First-principles data

Q: What does CCSD(T)//ωB97X-D3(BJ) give for the vapor-phase conversion of AlH₂(CH₃) and SiH₄ into AlH₃ and SiH₃CH₃ by exchange of ligands (remark: not checked against measurements)?
A: The enthalpic barrier at 298 K from infinitely separated reactants along the singlet reaction path is 94.2 kJ mol⁻¹.

Task: estimate the r2SCAN+rVV10 result for perovskite BaTiO₃ doped with Bi and K on the Ba site (1 and 1 per 8 formula units, respectively) (lowest-energy configuration found, zero stress, space group Cm, pseudocubic axes with a ≤ b ≤ c) (remark: not checked against measurements; functionals give different space groups).
Answer: lattice constant a 3.941 Å, b-axis lattice constant 3.941 Å, length of lattice vector c 4.116 Å, volume per f.u. 63.93 Å^3 and average cation–anion–cation bond angle between linked octahedra 170.1 deg

Task: estimate the r2SCAN+rVV10 result for layered hexagonal BeO doped with 41.7 cat% Zn, held flat (0 GPa, Be₂₈Zn₂₀O₄₈ quasirandom supercell, single configuration).
Answer: volume per cation 18.18 Å^3 and ratio of lattice constants c/a 1.566

Task: estimate the transition-state theory on r2SCAN+rVV10 result for the reaction La-O-H* + TiCl4 → La-O-TiCl3* + HCl (next cycle's ligand exchange; following O-H* + LaCp3 → O-La(C5H5)2* + CpH and then O-La(C5H5)2* + H2O → O-La(C5H5)(OH)* + CpH and then O-La(C5H5)(OH)* + H2O → O-La(OH)2* + CpH; the grafted La is bonded to two O and two OH of the surface) on α-cristobalite SiO₂(101) with a single-silanol density of 4.9 nm⁻² (cell area 1.63 nm²) (remark: this method missed its lab check on barriers; a lower path may exist; the products lie above the transition state; the starting surface has a lower form).
Answer: decadic logarithm of the unimolecular rate constant (s⁻¹) for reaction of the adsorbed complex at 100 °C 4.6, decadic logarithm of the unimolecular rate constant (s⁻¹) for reaction of the adsorbed complex at 200 °C 6.4, decadic logarithm of the unimolecular rate constant (s⁻¹) for reaction of the adsorbed complex at 300 °C 7.6 and decadic logarithm of the unimolecular rate constant (s⁻¹) for reaction of the adsorbed complex at 400 °C 8.4

Task: estimate the r2SCAN+rVV10 result for the reaction Zn-O + H2 → Zn-H + H-O of one molecule with one Zn-O bond in ZnSnO₃ with an amorphous structure (one representative scissile bond (1.99 Å), attacked Zn centre bound to 4 O, leaving-group O bound to 4 Zn at 90°, 109° and 113° to the scissile bond) (remark: a learned potential made the glass; other bonds change too; reducing the cations instead may be far more favourable; a higher saddle may lie on the way).
Answer: ZPE(TS) − ZPE(free gas) − ZPE(empty glass) 0.09 eV

Task: estimate the r2SCAN+rVV10 result for the nonpolar orthorhombic Pbcn polymorph of Hf₀.₅Zr₀.₅O₂ at cation fractions of 6.25% Sr and 12.5% Ta (0 GPa, Hf₁₃Zr₁₃Ta₄Sr₂O₆₄ quasirandom supercell, single configuration) (remark: not checked against measurements).
Answer: smallest pseudocubic lattice constant 4.983 Å, intermediate edge length of the pseudocubic cell 5.195 Å and max(apc, bpc, cpc) 5.619 Å

Task: estimate the RPBE//rev-vdW-DF2 result for AlI₃* → AlI₂* + I* on Al/Rh-terminated RhAl(110) (remark: it probably has a faster way to split; no saddle, as the path falls straight to the products; the top lies below the separated reactants or products).
Answer: energy barrier of the proposed pathway from the adsorbed reactant -0.20 eV

Q: What does DD-r2SCAN give for interstitial O in HfZrO4 (Pc) (net spin 1 μB at charge +1 and 0 μB at charge 0) (remark: one charge is never the lowest (negative U))?
A: The total mass-weighted distortion ΔQ (+1/0) is 2.71 amu^½ Å and the largest shift in atomic position between the relaxed +1 and 0 charge states is 0.21 Å.

Task: estimate the harmonic transition-state theory on optB88-vdW//rev-vdW-DF2 result for the reaction CC(O)O* → CO2* + C* on Rh(100) (remark: the same calculation in rev-vdW-DF2 missed its lab check on barriers).
Answer: log10 of the rate constant of the forward reaction in s⁻¹ at 200 °C 10.0, log10 of the rate constant of the forward reaction in s⁻¹ at 300 °C 10.7, log10 of the rate constant of the forward reaction in s⁻¹ at 400 °C 11.1 and base-10 logarithm of the per-site reverse rate constant in s⁻¹ at 300 °C and unit coverages 3.4

Q: What does DFT (LDA) give for Nd-doped tetragonal (P42/nmc) HfO₂ with Nd on 6.25% of cation sites and compensating vacancies on 1.56% of O sites (epitaxial constraint: polar phase (111), biaxial strain 0%, orientation of lowest energy for this phase, 1 SQS, Hf₃₀Nd₂O₆₃) (remark: the same calculation in r2SCAN+rVV10 missed its lab check; the tetragonal cell is distorted, and is tetragonal only on average)?
A: The energy above the polar Pca2_1 film is 20.5 meV per formula unit.

Task: estimate the RPBE//r2SCAN+rVV10 result for the reaction O(surface) + Cl2(g) → 2 Cl(surface) + 1/2 O2(g) on initially bare monoclinic WO₃ (001) surface after exchanging 5.5 O nm⁻² for 2 Cl apiece (1.08 nm² supercell) (remark: not checked against measurements; a rebuilt layer, which a real surface needn't reach).
Answer: average ΔE of reaction over the coverage range from zero to the present coverage 1.14 eV

Q: What does DFT-r2SCAN give for Rhᵢ diffusion in TiTaN₂ (I4₁/amd) (ordered alloy) (remark: not checked against measurements)?
A: The activation energy for migration in the [100] direction is 1.01 eV, the migration barrier in all three dimensions is 1.17 eV and the highest saddle-point energy along the Rh diffusion path relative to bulk Rh is 8.45 eV.

Q: What does rev-vdW-DF2 give for the reaction Zn(C2H5)2* → Zn(C2H5)* + C2H5* on Mo(110) precovered with 3.6 C2H5 per nm² (1.12 nm² cell) (remark: the layer rearranges into a higher form than its reference, and a lower one may exist)?
A: The breaking Zn-C bond distance at the TS is 2.79 Å, the modulus of the imaginary harmonic frequency of the transition structure on a rigid slab is 165 cm⁻¹, the transition-state net Bader charge of the adsorbate is -0.57 e and the zero-point energy contribution to the forward activation barrier is -0.02 eV.

Task: estimate the RPBE on r2SCAN geometries result for phosphorus in place of an zirconium atom in amorphous Zr₄₁Si₁₁N₄₈ (averaged over sites) (remark: not checked against measurements; a learned potential made the glass; some hops differ from the host atom's; some hops don't start from their lowest state; sites were chosen for an easy hop of the host's atom).
Answer: binding energy of the solute–V_Zr pair at neighbouring sites (positive = bound) 0.12 eV and Ea(vacancy hop) − Ea(Zr self-hop), from barrier difference minus vacancy binding -1.03 eV

Task: estimate the r2SCAN + T-matrix and Boltzmann transport result for a cadmium substitutional on silicon (CdSi) in 4H-SiC (P6₃mc) (polytype 4H, Si h-site, defect charge +1, spin 2S = 3, no carrier-phonon scattering, N_def = 1×10²⁰ cm⁻³) (remark: this method missed its lab check on dopants that give free carriers; the defect's scattering is probably a little low; leaves out scattering by the defect's spin or reorientation).
Answer: mean defect-induced phonon scattering rate at 2 THz 1.8 ns⁻¹, mean defect-induced phonon scattering rate at 3 THz 39 ns⁻¹, mean defect-induced phonon scattering rate at 4 THz 670 ns⁻¹, mean defect-induced phonon scattering rate at 6 THz 56 ns⁻¹, mean defect-induced phonon scattering rate at 8 THz 74 ns⁻¹ and mean defect-induced phonon scattering rate at 12 THz 100 ns⁻¹

Q: What does r2SCAN+rVV10 give for a hydroxylated tetragonal SrTiO₃(001) surface with SrO termination in reconstructed form, carrying OH that bridge two Sr and lattice OH, after 0.8 HCl per nm² have adsorbed (1.21 nm² supercell) (remark: a rebuilt layer, which a real surface needn't reach; from a provisional projection)?
A: The mean ICOHP for Cl-Sr pairs where the added Cl binds to 2 Sr is -0.90 eV and the mean Cl-Sr bond order (ICOBI) for added Cl bonded to 2 Sr is 0.13.

Q: What does DD-PBE0 on HSE06 geometries give for Cd on Ga's site next to interstitial H in zinc-blende GaP (F-43m) (charge -1, spin 1/2, about C3v symmetry, nucleus: Cd with 4 P at 2.50 to 2.68 Å, part of the defect, 4.18 Å from the atom with the most spin) (remark: this charge is never the stable one; the isotropic part lacks core polarization)?
A: The ¹¹¹Cd isotropic hyperfine coupling constant is -1172 MHz and the ¹¹¹Cd dipolar hyperfine constant A_dip (A∥ = A_iso + 2A_dip) is -54.1 MHz.

Task: estimate the ωB97M-V//r2SCAN+rVV10 result for the ligand transfer F* + Ga(CH3)3 → CH3* + GaF(CH3)2, which hands CH3 to a top Al atom (originally bonded to 4 F and 2 O) on amorphous AlOF (1.39 nm² cell) (remark: r2SCAN+rVV10 missed its lab check on barriers; a higher saddle may lie on the way; a lower path may exist; a more strongly bound state lies off this path; one site of one small amorphous model; the barrier may be largely the molecule's release from another site; the ligand ends on another atom; the starting site has a lower form).
Answer: highest overall barrier between any state and a later state, with the desorption step counted 1.81 eV

Q: What does r2SCAN on HSE06 geometries give for Hg on Si's site in β-Si3N4 (P63/m) (charge 0, spin 1, about Cs symmetry, nucleus: N with 2 Si at 1.73 Å and 1 Hg at 2.16 Å, with the most spin)?
A: The ¹⁴N NQCC is 3.86 MHz and the spin density integrated over the atom's Voronoi cell is 0.685 electrons.

Task: estimate the DFT-r2SCAN result for an O atom (bonded to 1 In, 1 Ga and 1 Zn; to 1 In, 2 Ga and 1 Zn without the defect; 3.88 Å from the defect) at interstitial H (charge -1; as H on metal; nearest metals In at 1.9 Å, In at 2.1 Å, Ga at 2.8 Å, In at 3.0 Å and Ga at 3.0 Å) in amorphous In-Ga-Zn oxide (In:Ga:Zn = 1:4:1) (remark: such values missed their lab check; a learned potential made the glass; usually not the lowest form at this charge; the sign means little, as η is near 1).
Answer: ¹⁷O QCC (C_Q) -4.68 MHz and quadrupolar asymmetry 0.92

Task: estimate the DFT-r2SCAN result for ZrN (Fm3̄m) (under [111] uniaxial compressive stress).
Answer: transverse strain ε⊥ orthogonal to [11̄0] and the load under an applied compressive strain of 12% 3.9 %, transverse strain ε⊥ orthogonal to [11̄0] and the load under an applied compressive strain of 14% 4.7 %, transverse strain ε⊥ orthogonal to [11̄0] and the load under an applied compressive strain of 16% 5.6 %, transverse strain ε⊥ orthogonal to [11̄0] and the load under an applied compressive strain of 18% 6.5 %, transverse strain ε⊥ orthogonal to [11̄0] and the load under an applied compressive strain of 20% 7.7 % and transverse strain ε⊥ orthogonal to [11̄0] and the load under an applied compressive strain of 22% 8.9 %

Q: What does HSE06 on r2SCAN geometries give for a Zn atom (bonded to 4 O at 1.93 to 2.12 Å) in amorphous multicomponent oxide with In, Ga and Zn cations in a mole ratio of 1:3:6 (defect-free quenched configuration #8) (remark: such values missed their lab check; a learned potential made the glass)?
A: The ⁶⁷Zn NMR quadrupolar coupling parameter C_Q is 20.8 MHz.

Q: What does r2SCAN+rVV10 give for a surface Ga atom (bonded to 3 O, and to O of the adsorbate; 0.4 Å below the adsorbate-free surface's top heavy atom) beside intact adsorbed acetic acid on bare (010) face of beta-Ga₂O₃ (adsorption density 0.73 nm⁻²) (remark: the surface is metastable, as it has a lower form; at best metastable, as a reacted form is lower; a bond of the surface opens)?
A: The shortest Ga-O bond distance is 1.78 Å, the longest Ga–O bond is 1.94 Å and the d(Ga–O_ads) is 1.86 Å.

Q: What does DFT-r2SCAN give for F interstitial at the coincidence-site interface between NiSi₂(111) (Si-terminated) and TiN(111) (N-terminated) (0.88 nm² of interface per solute atom, surface cell ratio 7:12, relative rotation 10.9°, residual TiN strain -2.8% / -2.8%) (remark: not checked against measurements; an idealized interface, with no sites tried inside the TiN; the fracture surfaces are metastable; the conductor would break within itself first)?
A: The surface segregation energy of an interstitial solute from bulk NiSi₂ onto the TiN fracture surface (< 0 when bound) is -3.81 eV.